Calculations on tetragonal BaC2 with r2SCAN+rVV10 yield an energy of formation of -0.1 eV/atom. In the lab, it shows a formation enthalpy of -18 kcal/mol (298 K). Calculations on trigonal LiFe2Pd3Al6 in P-3m1 (double counting: fixed, bands: pbesol, kelvin: 600) with PBEsol+DMFT at 600 K with a fixed double counting yield a magnetic ions' share of the states at the poorer edge of the gap by DMFT, taken as 0 if there is no gap or a wide band sets it of 0.00 %. Calculations on the (10-13) surface of WAlCN in P63mc with r2SCAN (remark: may be polar) yield a surface energy of 3.1 J/m2. With r2SCAN+rVV10, we obtain for monoclinic HfNb2O7 in Cm a volume of 14 Å³/atom. Calculations on monoclinic Mo2TcO8 in C2/m with r2SCAN+U yield a calculated band gap of 1.4 eV. With r2SCAN, we obtain for orthorhombic TiSi2N4 in Pnma a volume of 12 Å³/atom. With r2SCAN+rVV10, we obtain for Ho2CrO2S4 in P-3m1 a density of 5.42 g/cm³ and an energy above competing phases of 67 meV/atom. With r2SCAN, we obtain for monoclinic CuIrO3 in P2/m a net moment of 0.0 μB/atom. Calculations on the orthorhombic LiTaNb2N4 (111) surface in Pnnm with r2SCAN yield a surface energy of 2.4 J/m2. With r2SCAN, we obtain for tetragonal CaTcN2 in I-42d a largest atomic moment of 0.29 μB, a magnetisation of 0.00 T, a size of the spin polarisation at Fermi level of 0.00 % and a lead of parallel spins over the best other order of -5 meV per magnetic atom. With r2SCAN, we obtain for monoclinic CaAl2F8 in C2/m a volume of 12 Å³/atom. Calculations on tetragonal YFeGeH in P4/nmm with r2SCAN yield a shear modulus of 57 GPa and a Young's modulus of 143 GPa. Calculations on monoclinic SiSb4 in P2_1/m with r2SCAN+rVV10 yield a density of 5.89 g/cm³, an energy above competing phases of 32 meV/atom, a cohesive energy of 3.17 eV/atom and a states at Fermi level of 0.07 per eV per atom. Calculations on tetragonal V8C7 in I4_1/amd (spin-paired calculation) with r2SCAN yield a volume of 9 Å³/atom. Calculations on trigonal Mo2Al3 in P-3m1 (spin-paired calculation) with r2SCAN yield a volume of 18 Å³/atom. With r2SCAN, we obtain for orthorhombic Zn2In2NbN5 in Cmc2_1 (remark: the magnetic order is undecided) a net moment of 0.0 μB/atom.